Compound; Symmetry; Functional; E_form [eV atom⁻¹]
triclinic La6Pt5Cu; P-1; r2SCAN; -0.99
rhombohedral Rb2K2HgSb2; R-3m; r²SCAN+rVV10; -0.54
RbPuSn2F8; P2/m; r²SCAN+rVV10; -3.08
orthorhombic Cs2PbTa2O7; Imm2; r2SCAN; -2.57
CaFeCoP2; I-4m2; r2SCAN; -0.79
tetragonal Y5Rh2Pd; I4/mcm; r2SCAN; -0.70
La6BiAs3P2; C2/m; r²SCAN+rVV10; -1.71
Ni6Pt5Ga; Immm; r2SCAN; -0.19
K2LiCaI5; Cmc21; r²SCAN+rVV10; -1.68
LiCr2F6; Pc; r²SCAN+U; -2.97
rhombohedral LaBr2F; R3m; r²SCAN+rVV10; -3.06
monoclinic CaCu3(P2O7)2; P21/c; r2SCAN; -2.08